Calculated properties

When Si5C3Ge2 [Imm2] is calculated with DFT-PBEsol, the lattice parameter a is 3.262 Å, the b-axis length is 17.13 Å and the lattice parameter c is 4.948 Å.

We ran DFT-PBE on In3AlGa2Zn3O12 [Cm] (remark: doubtful: it includes the strain energy of another functional's geometry) and found that its formation energy referenced to the R3m phases of InGaZnO4 and InAlZnO4 is -3.764 meV/atom.

When a neutral antimony-on-arsenic antisite in CuPt-ordered Ga2AsSb (supercell of 28 atoms) is calculated with DFT-PBE (remark: doubtful), the electronic density of states near the Fermi level (within about 0.4 eV) is 0.030 states/eV per atom.

We ran PBE+D3 on the (11-20) surface of CuPt-ordered InGaSb2 [R3m] (4.5 Å film) and found that its ionization potential (IP) is 4.9 eV.

When NaCu4S4 [P-3m1] is calculated with DFT-PBE, the formation enthalpy is -0.4 eV per atom.

When Hf2W2N5 [C2/m] is calculated with PET-OMat-S (machine-learned potential), the formation enthalpy is -1.0 eV per atom.

We ran DFT-PBEsol on a zirconium atom occupying an yttrium lattice site in YSc2N3 [C2/m] (1/5 substitution) and found that its energy of substitution is -1.2 eV.

When MnFe2Co2 [Immm] is calculated with PET-OMat-S (machine-learned potential), the V/N is 11 Å³/atom.